Q: What does SevenNet-l3i5 (machine-learned potential) give for CoCu2Al8 (#12)?
A: The GH is 27.37 GPa, the E_Hill is 75.22 GPa, the νH is 0.374, the polycrystalline P-wave velocity is 5.836 km s⁻¹, the polycrystalline shear wave velocity is 2.616 km s⁻¹ and the Debye temperature ΘD from the average sound velocity is 354.9 K.

Q: What does DFT (r2SCAN) give for Ge substituting for I in KIO2F2 (Pca21) (1 in 4)?
A: The a-axis lattice constant is 8.612 Å, the cell length b is 5.676 Å, the c lattice constant is 8.406 Å, the average bond length at the dopant site (4 nearest neighbors) is 1.738 Å and the change in average atomic volume is -2.211 %.

Q: What does PBEsol+DMFT give for Ag_{Cu} in MnCo2CuN (#10) (1 out of 6)?
A: The largest screened d-shell local moment in the paramagnetic phase is 2.973 μB and the largest instantaneous d-electron local moment is 3.265 μB.

Q: What does HSE12 give for Mg2Ga (#155)?
A: The N(E) within ~0.2 eV of EF is 0.295 states/eV per atom.